optB88-vdW//rev-vdW-DF2 gives the surface reaction OCCH2CC(O)O_ads → CH2CC(O)O_ads + CO_ads over Ir(100) (remark: the same calculation in rev-vdW-DF2 missed its lab check) an activation barrier from the adsorbed reactant of 0.73 eV.